DFT results

According to HSE06-D3(BJ)//r2SCAN+rVV10, the reaction O-Hf(NMe2)3* + O3 → O-Hf(NMe2)2(NMeCH2-OOOH)* (oxidant's insertion; following O-H* + Hf(NMe2)4 → O-Hf(NMe2)3* + HNMe2; the grafted Hf is bonded to two O of the surface) on hydroxylated HfO<sub>2</sub> (monoclinic) (-111), 2.3 terminal + 2.3 bridging OH/nm^2 (1.31 nm² simulation cell) (remark: not checked against measurements; an electron probably moves on adsorption; its electronic state is in doubt; the surface has already gained unpaired spins) has an E<sub>ads</sub> of the unreacted molecule (negative = bound) of -1.26 eV.
According to r²SCAN, extra H atom at an interstitial site near the amorphous Al<sub>2</sub>O<sub>3</sub>/amorphous InGaZn<sub>4</sub>O<sub>7</sub> interface (site in a-Al<sub>2</sub>O<sub>3</sub> at 1.1 Å from interface no. 1, bound to 1 O in the +1 state and to 1 Ga plus 1 Zn in the -1 state) (remark: one site in one model; one charge is only metastable; its depth differs with its charge; the same calculation in HSE06 missed its lab check) has an E(+1/-1) − E<sub>V</sub>, with E<sub>V</sub> of amorphous InGaZn<sub>4</sub>O<sub>7</sub> of 2.68 eV.
At the r2SCAN+rVV10 level, HfO<sub>2</sub>:Si (6.25 cat%) in the monoclinic P21/c phase (in-plane lattice fixed to the polar phase's (001) plane at 0% biaxial strain, most stable orientation of this phase, one Hf<sub>30</sub>Si<sub>2</sub>O<sub>64</sub> special quasirandom structure) (remark: not checked against measurements) shows a theoretical VBM–CBM gap (counting any defect levels) of 4.73 eV.
At the LAK ΔSCF on r2SCAN geometries level, an In atom (neighbours O at 2.05, 2.14, 2.17, 2.32, 2.42 and 2.42 Å; nearest metal Zn at 3.19 Å; 2.65 Å from the defect) at interstitial H (charge +1; as a hydroxyl; nearest metals In at 2.6 Å, In at 2.7 Å, In at 2.7 Å, Zn at 2.8 Å and Ga at 3.2 Å) in amorphous In-Ga-Zn-O (In:Ga:Zn = 2:1:1) (remark: not checked against measurements; a learned potential made the glass; without the cell's charged background, about 0.2 eV higher per unit of positive charge) shows a core-electron binding energy shift ΔCEBE of In 3d from the In mean in the defect-free film of 0.69 eV.
At the ωB97M-V//ωB97X-D3(BJ) level, the gas-phase dissociative electron attachment e⁻ + Mo(NtBu)Br2 → MoBr2 + NtBu⁻ (remark: not checked against measurements) shows a thermochemical onset at 0 K of 4.51 eV.
According to r²SCAN, Gd on In's site in InAl7N8 (Cm) (an ordered alloy) has a nearest-neighbour distance d<sub>NN</sub> of Gd (neighbour: N), charge +1 of 2.15 Å, an off-center displacement of Gd (charge state +1) of 0.16 Å, a nearest-neighbour distance d<sub>NN</sub> of Gd (neighbour: N), charge 0 of 2.16 Å and an off-center displacement of Gd (charge state 0) of 0.03 Å.
At the r²SCAN level, an H atom (neighbours In at 1.79 Å (which has 4 O), In at 2.29 Å (5 O); nearest O at 2.93 and 2.99 Å) at an O vacancy holding one H (charge +1; as H on metal; the missing O was bonded to 2 In and 1 Zn; nearest metals In at 2.0 Å, Zn at 2.1 Å, In at 2.2 Å, In at 3.1 Å and Zn at 3.7 Å) in amorphous In-Zn oxide (In:Zn = 1:1) (remark: such values missed their lab check, which had only other elements; a learned potential made the glass) shows a quadrupolar coupling C_Q(²H) of 0.058 MHz and an EFG asymmetry parameter η of 0.12.
According to RPBE//r2SCAN+rVV10, the reaction RuCp2 → Ru(C5H5)* + C5H5* (dissociative adsorption) on Ir(111), with a quarter layer of O in fcc hollows (2×2) (1.02 nm² cell) (remark: not checked against measurements) has an E<sub>ads</sub> of the unreacted molecule (negative = bound) of 1.31 eV, a reaction energy with the separated reactants as the zero of energy, to the product of 1.46 eV and a reaction energy ΔE, separated reactants → product, at the most favorable site found of 0.26 eV.
At the ωB97M-V without VV10//ωB97X-D3(BJ) level, gaseous Al(tBu) (name: (tert-butyl)aluminium) shows a μ<sub>tot</sub> of 0.35 D.
According to HSE06+D3(BJ)//r2SCAN+rVV10, a single Pt adatom on bare wurtzite ZnO(10-10) (not reacted with the substrate) (remark: the same calculation in r2SCAN+rVV10 missed its lab check) has an atomic binding energy to the surface, referenced to the atom in vacuum (positive if bound) of 2.78 eV.
At the harmonic transition-state theory on optB88-vdW//rev-vdW-DF2 level, the decomposition of surface-bound HN(CH<sub>3</sub>)<sub>2</sub> to surface-bound CH<sub>3</sub>NHCH<sub>2</sub> and hydrogen adatom on Ru(0001) (remark: the same calculation in rev-vdW-DF2 missed its lab check on barriers) shows a log10(k<sub>f</sub>/s⁻¹) at 200 °C of 6.0, a log10(k<sub>f</sub>/s⁻¹) at 300 °C of 7.1, a log10(k<sub>f</sub>/s⁻¹) at 400 °C of 7.9, a log10 of the reverse rate constant in s⁻¹ at 300 °C, per site at unit coverages of 4.9 and a base-10 logarithm of the reactive sticking coefficient at 300 °C of 0.0.
At the optB88-vdW//rev-vdW-DF2 level, CH<sub>3</sub>CH<sub>2</sub>CH(a) → CH<sub>3</sub>CH<sub>2</sub>C(a) + H(a) on the Al-terminated (100) face of RuAl (remark: the same calculation in rev-vdW-DF2 missed its lab check) shows an activation energy (E<sub>a</sub>) relative to the adsorbed reactant state of 1.52 eV.